compound	space group	theory	calculated energy gap [eV]
KCo5S8	C2/m	DFT-HSE06	1.3
Y6As2P3Se	C2/m	DFT-r2SCAN	0.0
Rb3Sc(BO3)2	P-3m1	DFT-HSE06	4.3
K2ZnSnO4	I-4	DFT-HSE06	3.5